{"formula": "PdF2", "sg": "Pa-3", "xc": "r2SCAN", "maximum altermagnetic spin splitting [eV]": 0.26, "avg. altermagnetic splitting ΔE_avg [eV]": 0.043, "energy of the lowest non-altermagnetic order relative to the lowest altermagnetic order [meV per magnetic atom]": 2.9}
{"formula": "NaLuHf2O6", "sg": "Pmc2_1", "xc": "HSE06", "calculated direct gap E_g^dir [eV]": 6.64}
{"formula": "tetragonal MnFeAs", "sg": "P4/nmm", "xc": "r²SCAN+rVV10", "calculated bandgap [eV]": 0.0}
{"formula": "Sr2NiMnO6", "sg": "Fm-3m", "xc": "r2SCAN", "formation energy per atom [eV per atom]": -2.2}